First-principles data

1. monoclinic Fe<sub>4</sub>CoPtNi<sub>4</sub> (Pm, monoclinic): GGA-PBE mean density of states in a window of roughly ±0.2 eV centred on E<sub>F</sub> 0.783 states/eV per atom, near-E<sub>F</sub> spin polarization -54.56 %, largest atomic spin magnetic moment 2.810 μ_B
2. hexagonal WSiC<sub>2</sub> (P6<sub>3</sub>mc, hexagonal), -2% biaxial strain in the (0001) plane: GGA-PBEsol mean density of states in a window of roughly ±0.2 eV centred on E<sub>F</sub> 0.427 states/eV per atom, average in-plane stress (σ<sub>xx</sub> + σ<sub>yy</sub>)/2 (tensile > 0) -10.67 GPa